First-principles data

Calculations on the reaction SiF2I* → SiFI* + F* on Si-terminated IrSi(011) (axes b < a < c) with optB88-vdW//rev-vdW-DF2 (remark: not checked against measurements) yield a ΔEr (each adsorbed species calculated separately) of -0.46 eV.

With optB88-vdW//r²SCAN+rVV10, we obtain for the reaction MoCl5 → MoCl4* + Cl* at a full inhibitor layer of (dimethylamino)trimethylsilane (bound by SiMe3(NMe2) → SiC5H14N* + ½ H2; 2.0 per nm²), less one molecule per cell, on clean molybdenum (110) surface (in-plane cell area 1.54 nm²) (remark: not checked against measurements) a ΔE_rxn (separated reactants → adsorbed products) of -6.82 eV.

With r²SCAN+rVV10//rev-vdW-DF2, we obtain for CO2* → CO* + O* on Ir(111) precovered with 3.9 CH/nm² (slab cell with a surface area of 1.03 nm²) (remark: not checked against measurements) a ΔEr (each adsorbed species calculated separately) of -0.51 eV.

With optB88-vdW//rev-vdW-DF2, we obtain for the reaction cyclo[CH(SiCl)CHCHCHCH]* → (Cp)* + SiCl* on Si-terminated NiSi2(111) (remark: not checked against measurements) a ΔEr (each adsorbed species calculated separately) of 0.30 eV.